First-principles data

wurtzite AlN [P63mc], interstitial B, charge +3, no free-carrier scattering, 1e20 defects/cm³
functional: r²SCAN + T-matrix and Boltzmann transport
remark: this method missed its lab check on dopants that give free carriers; the defect's scattering is probably a little low
lattice thermal conductivity at 300 K (perpendicular to c): 136 W/(m K)
lattice thermal conductivity at 300 K (along c): 134 W/(m K)

monoclinic Ga₂O₃, C_Ga defect, average over crystal directions, C relaxed away from the tetrahedral Ga position, charge state +1, 1 × 10²⁰ defects per cm³, phonon–carrier scattering not included
functional: r²SCAN + T-matrix and Boltzmann transport
remark: this method missed its lab check on dopants that give free carriers
lattice thermal conductivity at 300 K (with only the defect's mass change): 17.9 W/(m K)

BN [F-43m], interstitial Cu, charge -1, no free-carrier scattering
functional: PBEsol (partly with r²SCAN force constants) + T-matrix and Boltzmann transport
remark: the same calculation in r2SCAN missed its lab check on dopants that give free carriers; the defect's scattering is probably a little low; from a small supercell, whose images affect the defect strongly
lattice thermal conductivity at 300 K (1e17 defects/cm³): 861 W/(m K)
lattice thermal conductivity at 300 K (1e18 defects/cm³): 810 W/(m K)
lattice thermal conductivity at 300 K (1e19 defects/cm³): 594 W/(m K)
lattice thermal conductivity at 300 K (1e20 defects/cm³): 249 W/(m K)

zinc-blende AlP [F4̄3m, no. 216], F_P defect, neutral, F relaxed off-center, resembling a vacancy-interstitial pair
functional: HSE06 (partly with r²SCAN force constants) + T-matrix and Boltzmann transport
remark: the same calculation in r2SCAN missed its lab check
lattice thermal conductivity at 300 K (1e17 defects/cm³): 105 W/(m K)
lattice thermal conductivity at 300 K (1e18 defects/cm³): 103 W/(m K)
lattice thermal conductivity at 300 K (1e19 defects/cm³): 85.8 W/(m K)
lattice thermal conductivity at 300 K (1e20 defects/cm³): 43.0 W/(m K)
lattice thermal conductivity at 300 K (1e21 defects/cm³): 15.6 W/(m K)

hexagonal GaN, Hg_Ga defect, charge state -1, free-carrier scattering neglected, defect concentration 1 × 10²⁰ cm⁻³, directionally averaged
functional: HSE06 (partly with r²SCAN force constants) + T-matrix and Boltzmann transport
remark: the same calculation in r2SCAN missed its lab check on dopants that give free carriers; from a small supercell, whose images affect the defect strongly
lattice thermal conductivity at 300 K (with only the defect's mass change): 109 W/(m K)

α-Al₂O₃, Ni_Al defect, defect conc. 1E20/cm3, q = -1, 2 unpaired e⁻, directional avg., excl. free-carrier scattering
functional: HSE06 (partly with r²SCAN force constants) + T-matrix and Boltzmann transport
remark: the same calculation in r2SCAN missed its lab check on dopants that give free carriers; the defect's scattering is probably a little low; leaves out scattering by the defect's spin or reorientation
lattice thermal conductivity at 300 K (free paths limited by boundaries to 20 nm): 11.5 W/(m K)
lattice thermal conductivity at 300 K (free paths limited by boundaries to 100 nm): 18.5 W/(m K)
lattice thermal conductivity at 300 K (free paths limited by boundaries to 1000 nm): 27.1 W/(m K)

monoclinic HfO2 [P21/c], interstitial H, charge +1, no free-carrier scattering, 1e20 defects/cm³, axes a < b < c
functional: HSE06 (partly with r²SCAN force constants) + T-matrix and Boltzmann transport
remark: the same calculation in r2SCAN missed its lab check on dopants that give free carriers; the defect's scattering is probably a little low; the host's anharmonic force constants fit less well than usual
lattice thermal conductivity at 300 K (along a): 12.8 W/(m K)
lattice thermal conductivity at 300 K (along b): 13.7 W/(m K)
lattice thermal conductivity at 300 K (perpendicular to a and b): 10.9 W/(m K)

4H-SiC, Y_Si defect, polytype 4H, cubic (k) Si site, charge state -1, N_def = 1E20 cm^-3, direction-averaged, carrier scattering of phonons omitted
functional: r²SCAN + T-matrix and Boltzmann transport
remark: this method missed its lab check on dopants that give free carriers; the defect's scattering is probably a little low
lattice thermal conductivity at 300 K (with only the defect's force-constant change): 200 W/(m K)